DFT results

With PET-OMAD-S (machine-learned potential), we obtain for Ta2Nb3P5 (space group Amm2) a lowest optical phonon at the zone centre (negative if imaginary) of 99.36 cm⁻¹.